Ba2As2O7 (Imma) was studied in r2SCAN+D3(BJ), where its direction-averaged hole mass m<sub>h</sub> (harmonic mean) equals 1.477 mₑ.
NiNb2O6 (C2/m) was studied in WC (remark: doubtful), where its direction-averaged hole mass m<sub>h</sub> (harmonic mean) equals 1.343 mₑ.
rhombohedral MgGeTe<sub>2</sub> (R-3m) was studied in WC, where its direction-averaged hole mass m<sub>h</sub> (harmonic mean) equals 0.642 mₑ.
Within r²SCAN, tetragonal InAl<sub>4</sub>Sb<sub>5</sub> (I-4) is found to have a direction-averaged hole mass m<sub>h</sub> (harmonic mean) of 0.179 mₑ.
Within r²SCAN, tetragonal GaSc<sub>4</sub>N<sub>5</sub> (I-4) is found to have a direction-averaged hole mass m<sub>h</sub> (harmonic mean) of 2.734 mₑ and a highest phonon frequency at q = 0 for the cell used in the calculation of 608.5 cm^-1.
Within r²SCAN, tetragonal K<sub>5</sub>NaO<sub>2</sub>Po (P4/mmm) (remark: doubtful) is found to have a direction-averaged hole mass m<sub>h</sub> (harmonic mean) of 2.771 mₑ.
monoclinic AgInSe<sub>2</sub>O<sub>8</sub> (C2/m) was studied in TASK (remark: doubtful), where its direction-averaged hole mass m<sub>h</sub> (harmonic mean) equals 4.804 mₑ.
Within WC, rhombohedral Mg<sub>2</sub>SeTe (R-3m) is found to have a direction-averaged hole mass m<sub>h</sub> (harmonic mean) of 0.299 mₑ, a Hill-averaged shear modulus G<sub>H</sub> of 36.04 GPa, an E<sub>Hill</sub> of 88.18 GPa, a single-crystal elastic constant C11 of 99.57 GPa and a single-crystal elastic constant C12 of 28.62 GPa.
Within LDA, cubic Mg<sub>4</sub>SnGeO<sub>8</sub> (F-43m) (remark: doubtful) is found to have a direction-averaged hole mass m<sub>h</sub> (harmonic mean) of 0.830 mₑ.
monoclinic InSeS (P2<sub>1</sub>/c) was studied in revTPSS, where its direction-averaged hole mass m<sub>h</sub> (harmonic mean) equals 0.935 mₑ.
Within rVV10, Au2BrI (P-421m) is found to have a direction-averaged hole mass m<sub>h</sub> (harmonic mean) of 0.590 mₑ, a Hill-averaged shear modulus G<sub>H</sub> of 7.17 GPa, an E<sub>Hill</sub> of 19.30 GPa, a single-crystal elastic constant C11 of 28.83 GPa and a single-crystal elastic constant C12 of 16.05 GPa.
trigonal CsInCdBr<sub>6</sub> (P312) was studied in r²SCAN (remark: doubtful), where its direction-averaged hole mass m<sub>h</sub> (harmonic mean) equals 2.326 mₑ.
Within vdW-DF2, Rb2LiIrI4Br2 (C2/m) is found to have a direction-averaged hole mass m<sub>h</sub> (harmonic mean) of 2.105 mₑ and a Rb<sub>2</sub>LiIrBr<sub>6</sub>–Rb<sub>2</sub>LiIrI<sub>6</sub> mixing energy (P-3m1 endmembers as reference) of -8.478 meV atom⁻¹.
LiMgZrAu (F-43m) was studied in SCAN+rVV10, where its direction-averaged hole mass m<sub>h</sub> (harmonic mean) equals 0.314 mₑ.
Within r2SCAN+D3(BJ), tetragonal Ga<sub>4</sub>PAsSb<sub>2</sub> (I-4) is found to have a direction-averaged hole mass m<sub>h</sub> (harmonic mean) of 0.129 mₑ.
Within PBEsol, rhombohedral CaMgTl<sub>2</sub>Cl<sub>6</sub> (R-3) is found to have a direction-averaged hole mass m<sub>h</sub> (harmonic mean) of 1.898 mₑ, a single-crystal elastic constant C11 of 44.96 GPa, a single-crystal elastic constant C12 of 30.77 GPa, a single-crystal elastic constant C13 of 19.84 GPa and a single-crystal elastic constant C33 of 36.82 GPa.